{"formula": "a 2-atom Sb cluster on bare TaC(100)", "case": "lowest flat-lying form", "xc": "r2SCAN+rVV10", "remark": "the flat form may be barely stable, or a saddle", "min. d(Sb–Sb), intracluster [angstrom]": 2.80, "min. distance to a surface carbon atom [angstrom]": 2.72, "sum of the Bader charges of the cluster atoms [e]": -0.41, "net spin magnetization of the cluster by Hirshfeld partitioning [Bohr magnetons]": 0.0, "cluster–support adhesion energy, E_adh (gas-phase cluster fixed in the adsorbed geometry as reference, positive for binding) [eV]": 3.30}